Computed values

With HSE, we obtain for a (100) slab of intermetallic Zr₂PdNi₂ (roughly 10 angstroms thick, using the ordered phase's crystallographic axes, outermost nickel atoms replaced by copper) a work function of 3.55 eV.
With HSE, we obtain for the intermetallic IrCo₄Ni₃ (112̄0) surface (P3m1) (6.3 Å thick film) a work function of 4.24 eV.
With GGA-PBEsol, we obtain for a (100) slab of BaSrZnP₂ (barium strontium zinc phosphide) (Cmc2₁) (4.2 Å thick film) a calculated band gap of 1.01 eV.
With WC, we obtain for the intermetallic Ba₃SrCa₂ (110) surface (P4/mmm) (6.6 Å thick film) a surface energy of 0.57 J/m².
With r²SCAN, we obtain for the intermetallic Zr₂ZnIn (100) surface (I4/mmm) (10.8 Å thick film) a mean distance to the nearest neighbour of 2.977 Å, a distance between the film's outermost nuclei of 9.017 Å and a shortest distance between two atoms of 2.936 Å.
Calculations on GeCr₂VSeS₅ (P1) with PBEsol+DMFT yield a calculated band gap of 0.00 eV.
Calculations on Si-site Ge (GeSi) in orthorhombic antiperovskite Sr₃SiO (substituted fraction x = 1/8) with r²SCAN+rVV10 (remark: doubtful: it includes the strain energy of another functional's geometry) yield a substitution energy of -0.55 eV.
With r²SCAN-L, we obtain for a neutral Ag vacancy (site 2 of 2) in Ag4GeSb3Te8 (R-3m) (32-atom cell, from the pure elements) (remark: doubtful: it includes the strain energy of another functional's geometry) a defect formation energy of -0.06 eV.
With TM, we obtain for Mg₂AgO₆I (R3) a calculated widest gap near the Fermi level of 1.815 eV and a calculated gap between filled and empty levels of 0.883 eV.
With HSE, we obtain for the intermetallic MnFe₂PdNi₂ (110) surface (P4mm) (3.7 Å thick film) a work function of 4.23 eV.
Calculations on a (010) slab of In₂AlP₃ (indium aluminum phosphide) (Cm) (18.3 Å thick film) with HSE12 yield a calculated smallest direct gap of 2.431 eV.
With vdW-DF3-opt1, we obtain for the intermetallic Ca₂LaCu (110) surface (P4mm) (5.1 Å thick film) a density of states within about 0.2 eV of the Fermi level of 1.022 states/eV per atom.
With HSE, we obtain for the intermetallic CaRhZn (010) surface (Pnma) (6.6 Å thick film) a work function of 3.30 eV.
Calculations on a neutral In monovacancy (VIn) (site 5 of 5) in In₅Ga₃Te₄Se₄ (Cm) (48-atom simulation cell, with respect to the elemental phases) with HSE06+D3(BJ) (remark: doubtful: it includes the strain energy of another functional's geometry) yield a defect formation energy of 3.84 eV.
Calculations on a 2D sheet of SnGeS₃ (P2₁/c) (2-layer) with sX-LDA yield an electron affinity of 3.94 eV.
Calculations on LiBC (lithium borocarbide) (P6₃/mmc) with HSE06@PBE yield a calculated smallest direct gap of 1.943 eV.
Calculations on the (010) surface of Cu2HgSiS3Se (Cm) (3.9 Å film) with MS0 (remark: doubtful: it includes the strain energy of another functional's geometry) yield a surface energy of 0.32 J/m².
With GGA-PBEsol, we obtain for a (112̄0) slab of YInSe₂ (yttrium indium selenide) (R3m) (4.0 Å thick film) an ionization potential of 5.24 eV.
Calculations on neutral As on the P site (AsP) in Al₂PAs (R3̄m) (32-atom supercell) with r²SCAN yield a mean outward shift of the defect site's first shell of neighbours of 0.053 Å and a largest shift of a host atom of 0.061 Å.
Calculations on Ge₄Si₇C (R3) with r²SCAN yield a lattice constant a of 6.491 Å and a lattice constant c of 18.68 Å.
Calculations on the ScHf₂NiCu₂Al₃ (010) surface (Amm2) (5.6 Å thick film) with GGA-PBEsol yield a surface energy of 2.32 J/m².
With AM05, we obtain for intermetallic Pt₃Au (Pmmm) a density of states within about 0.2 eV of the Fermi level of 1.456 states/eV per atom and a mean Fermi velocity of 2.962 10⁵ m/s.
Calculations on Au2AgIn2Sn (P-4m2) with DFT-LDA yield a density of states within about 0.4 eV of the Fermi level of 0.344 states/eV per atom.
Calculations on the HfNbCN (112̄0) surface (P3m1) (6.2 Å thick film) with PET-MAD-S 1.6 (machine-learned potential) yield a surface energy of 3.10 J/m².